Calculated properties

formula  system  method  remark  result
MoSi2 (C11b structure) with Si replaced by Mn at the (112)[1-10] STGB  GB solute coverage = 1.22 atoms nm⁻²  r2SCAN + Landauer transport  this method missed its lab check on pure metals' clean boundaries; the functionals differ widely on the added resistance; what a magnetic solute adds depends strongly on the functional; the functionals differ on the solute's moment; may not be converged; sensitive to the cell, as the crystal has few channels  RA_↑ 69.9 fΩ m²; AR_↓ 39.4 fΩ m²
[Au(H2O)4]³⁺ + C2H2N3⁻ ⇌ [Au(C2H3N3)(OH)(H2O)2]²⁺ + H2O in water  ligand, in any protonation state: 1,2,4-triazole  ωB97M-V/SMD//B3LYP-D4 with 12 explicit outer waters plus a DLPNO-CCSD(T) correction found without them  the same calculation in ωB97M-V/SMD missed its lab check; the method's mean absolute error on like measurements is 2.3 log units  log K for binding at 25 °C 23.8
Ru(0001) under a methylated silica monolayer that faces it with 2 methyl groups and 2 hydroxyl groups per Si8O12 cell  a model of a low-k dielectric  rev-vdW-DF2  not checked against measurements; an idealized interface  work of adhesion 0.226 J/m2
short-circuited capacitor of tetragonal P4mm KNbO3(001) with Co-terminated CoAl(001) electrodes  17 cation layers, KO-terminated, CsCl-type CoAl strained to match the film, abrupt interfaces, single domain  PBEsol with a finer k-mesh on r2SCAN+rVV10 geometries  the same calculation in HSE06 missed its lab check; sensitive to spin; carriers spilled into the film in r2SCAN+rVV10, so barriers and fields reflect a pinned band edge, not the interface  n-type Schottky barrier with polarisation pointing away from the interface 0.48 eV; n-type SBH (polarization into the interface) -0.09 eV; hole SBH at the interface on the tail side of the polarization vector 1.07 eV; hole Schottky barrier height with polarization pointing toward the interface 1.63 eV
MoBr2 on Mo(321)  -  rev-vdW-DF2  this method missed its lab check; some starts fell apart, so it may be short-lived  formation energy referenced to solid Mo and gas-phase HBr and H2 -4.31 eV
gas-phase reaction Si(CH3)3(N(CH3)2) + SiH3OH → Si(CH3)3(OSiH3) + HN(CH3)2  second reactant: a molecular model of a lone silanol, in its smallest model; surface modeled: silica  ωB97X-D3(BJ)  -  entropy of reaction at 298 K and 1 bar 11.4 J/(mol K); vibrational zero-point term in ΔrH 4.5 kJ/mol
clean C54-TiSi2(001)  tricarbonyl(trimethylenemethane)ruthenium adsorbed on a full inhibitor layer of bis(dimethylamino)dimethylsilane (bound by SiMe2(NMe2)2 → SiC4H12N* + C2H6N*; 1.3 per nm²), in-plane cell area 1.57 nm²  optB88-vdW//r2SCAN+rVV10  not checked against measurements; includes a rearrangement of the surface; the slab has a lower form  ΔE_ads for the molecularly adsorbed state (negative = stable) -1.12 eV
single Nb_Al defect 2.8 Å beneath the Al-terminated RuAl(100) surface  -  r2SCAN+rVV10 on rescaled rev-vdW-DF2 geometries  the same calculation in rev-vdW-DF2 missed its lab check on pure metals  formation energy of substitutional Nb on the Al site (referenced to the elemental solids) -0.01 eV; E_segr from a like site at 5.8 Å depth to this site (negative if exothermic) 0.26 eV
self-trapped holes (a peroxide at charge +2) in amorphous InGaZnO4 of low density (4.75 g/cm³)  Fermi level at the conduction band minimum, against the perfect film  HSE06 (relaxed in HSE06)  a learned potential made the glass; not checked against measurements, and a related check on crystals missed  standard deviation over sites at the top of the valence band of the formation energy (charge +2) 0.20 eV; standard deviation over sites at the top of the valence band of the formation energy (charge +1) 0.19 eV
amorphous Al2O3 with 7.2 OH per nm²  reaction MoOF4 → MoOF3* + F* at a full inhibitor layer of acetic acid (bound by AcOH + OH* → C2H3O2* + H2O; 5.4 per nm²), less one molecule per cell,, 1.11 nm² cell, gas at 10 Pa  transition-state theory on rev-vdW-DF2//r2SCAN+rVV10  not checked against measurements; one patch of a glass that a learned potential made; the product can fall back, so it assumes a further step that takes 1 s; the reference layer relaxed to a lower form; the slab has a lower form; with estimated vibrations  log10 of the net rate per site in s⁻¹ at 250 °C, ignoring competing reactions -16.9; log10 of the net rate per site in s⁻¹ at 400 °C, ignoring competing reactions -16.3; log10 of the net rate per site in s⁻¹ at 550 °C, ignoring competing reactions -15.9
(001) surface of antipolar orthorhombic (Pbca) Hf0.5Zr0.5O2  long axis a, bare, lowest termination found  r2SCAN+rVV10  not checked against measurements  surface energy 2.13 J/m²
Cl_i defect in amorphous In-Zn oxide, cation ratio In:Zn = 1:2  at a site where it rests at charge -1 as a chloride ion, with Cl bonded to Zn at 2.30 Å, Zn at 2.43 Å, Zn at 2.46 Å, In at 2.92 Å, Fermi level at the conduction band minimum, against ½Cl2  DD-PBE0  a learned potential made the glass; not checked against measurements; one site in one model; includes a lasting rearrangement of the glass  energy required to form the defect in charge state -1 -0.70 eV